Calculated properties

Calculations on Rh$_{5}$Ga$_{2}$Ge in Pbam, #55 with r2SCAN meta-GGA yield a volumetric mass density of 10.95 g/cm³, an energy above the lowest-energy combination of other phases of -25 meV atom⁻¹, an energy of cohesion of 5.16 eV/atom and a N(E$_{F}$) of 0.45 per eV per atom.
With r2SCAN meta-GGA, we obtain for CaMgSi in Pnma a volumetric mass density of 1.95 g/cm³ and an energy of cohesion of 3.18 eV/atom.
With HSE06 hybrid DFT, we obtain for Pb$_{2}$TiTcO$_{6}$ in C2/m, #12 a volumetric mass density of 8.85 g/cm³.
With r²SCAN+U, we obtain for Ni$_{3}$TeO$_{6}$ in P1, #1 a volumetric mass density of 6.25 g/cm³ and an energy above the lowest-energy combination of other phases of 29 meV atom⁻¹.
Calculations on La$_{13}$Mn$_{2}$Ag$_{4}$ in Immm, #71 with r2SCAN meta-GGA yield a volumetric mass density of 6.31 g/cm³, an energy above the lowest-energy combination of other phases of 87 meV atom⁻¹, an energy of cohesion of 3.66 eV/atom and a N(E$_{F}$) of 1.21 per eV per atom.
Calculations on Cs3Cu2(ClO4)Cl6 in Cm with r2SCAN meta-GGA yield a volumetric mass density of 3.31 g/cm³, an energy above the lowest-energy combination of other phases of 54 meV atom⁻¹ and an energy of cohesion of 3.02 eV/atom.
Calculations on FeBe$_{2}$H$_{6}$ in Fm-3m, #225 with DFT (PBE) yield a volumetric mass density of 2.82 g/cm³, an energy above the lowest-energy combination of other phases of 197 meV atom⁻¹ and an energy of cohesion of 2.78 eV/atom.
Calculations on SrAgO2 in P4/mmm with r2SCAN meta-GGA yield a volumetric mass density of 6.37 g/cm³, an energy above the lowest-energy combination of other phases of -6 meV atom⁻¹ and a N(E$_{F}$) of 0.15 per eV per atom.
Calculations on BaFe$_{2}$O$_{4}$ in I-4, #82 with r²SCAN+U yield a volumetric mass density of 4.30 g/cm³ and an energy above the lowest-energy combination of other phases of 63 meV atom⁻¹. In the lab, BaFe2O4 (hexagonal, P63/mmc) shows a density of 4.78 g/cm³ (298 K, X-ray).
With DFT (PBE), we obtain for CsSrLuCl$_{6}$ in P-31c, #163 a volumetric mass density of 2.89 g/cm³, an energy above the lowest-energy combination of other phases of -4 meV atom⁻¹ and an energy of cohesion of 4.03 eV/atom.
With DFT (PBEsol), we obtain for AuInTe$_{2}$ in Ibam, #72 a volumetric mass density of 7.77 g/cm³.
Calculations on SrAlSbTe$_{4}$ in P-1, #2 with r2SCAN meta-GGA yield a volumetric mass density of 4.66 g/cm³, an energy above the lowest-energy combination of other phases of 91 meV atom⁻¹, an energy of cohesion of 3.18 eV/atom and a N(E$_{F}$) of 0.10 per eV per atom.
Calculations on Fe$_{2}$SiO$_{5}$ in I4$_{1}$/amd, #141 with r²SCAN+U yield a volumetric mass density of 4.04 g/cm³.
Calculations on NaPrO$_{2}$ in I4$_{1}$/amd, #141 with r2SCAN meta-GGA yield a volumetric mass density of 5.13 g/cm³ and an energy above the lowest-energy combination of other phases of -89 meV atom⁻¹.
Calculations on As$_{4}$O$_{4}$Cl$_{12}$ in P-1, #2 with r2SCAN meta-GGA yield a volumetric mass density of 2.61 g/cm³, an energy above the lowest-energy combination of other phases of 11 meV atom⁻¹ and an energy of cohesion of 2.69 eV/atom.
Calculations on Ti$_{6}$PdCu$_{2}$ in I4/mmm, #139 with r2SCAN meta-GGA yield a volumetric mass density of 6.21 g/cm³, an energy above the lowest-energy combination of other phases of 5 meV atom⁻¹, an energy of cohesion of 4.67 eV/atom and a N(E$_{F}$) of 0.43 per eV per atom.
With r2SCAN meta-GGA, we obtain for B$_{6}$S in Pmna, #53 a volumetric mass density of 2.55 g/cm³, an energy above the lowest-energy combination of other phases of -113 meV atom⁻¹ and an energy of cohesion of 6.01 eV/atom.
Calculations on SiP$_{2}$ in P-42m, #111 with r2SCAN meta-GGA yield a volumetric mass density of 2.72 g/cm³, an energy above the lowest-energy combination of other phases of 132 meV atom⁻¹, an energy of cohesion of 3.84 eV/atom and a N(E$_{F}$) of 0.22 per eV per atom.
With r2SCAN meta-GGA, we obtain for RbLiN$_{2}$O$_{6}$ in Cm a volumetric mass density of 2.57 g/cm³ and an energy above the lowest-energy combination of other phases of 35 meV atom⁻¹.
Calculations on β-Ga$_{2}$O$_{3}$ in C2/m, #12 with r²SCAN+rVV10 yield a volumetric mass density of 5.98 g/cm³ and an energy of cohesion of 5.07 eV/atom. When it is measured, the density is 5.88 g/cm³ (β, X-ray density) and the cohesive energy is 4.94 eV per atom (heats of formation).
With r²SCAN+rVV10, we obtain for SnSb$_{2}$Te$_{4}$ in R-3m, #166 a volumetric mass density of 6.37 g/cm³, an energy above the lowest-energy combination of other phases of 0 meV atom⁻¹ and an energy of cohesion of 2.90 eV/atom. Experiment gives it a density of 6.493 g/cm³ (trigonal, calculated from lattice parameters).
Calculations on PbMgF6 in R-3 with r2SCAN meta-GGA yield a volumetric mass density of 5.22 g/cm³, an energy above the lowest-energy combination of other phases of -46 meV atom⁻¹ and an energy of cohesion of 3.98 eV/atom.
With r²SCAN+U, we obtain for Mn$_{2}$CrOsO$_{6}$ in R3, #146 a volumetric mass density of 6.82 g/cm³.
With r2SCAN meta-GGA, we obtain for VTcOsGe in F-43m, #216 a volumetric mass density of 12.56 g/cm³, an energy of cohesion of 6.04 eV/atom and a N(E$_{F}$) of 0.24 per eV per atom.